Formula & Space group & System & Theory & Remark & Density of states within about 0.2 eV of the Fermi level [states/eV per atom] \\
\hline
HfZr3 & P-6m2 & (11-20) face, t_film = 7.9 Å & r²SCAN & - & 0.778 \\
pyrite-type nickel diarsenide & - & (001) face, t_film = 5.8 Å & r²SCAN & doubtful & 0.160 \\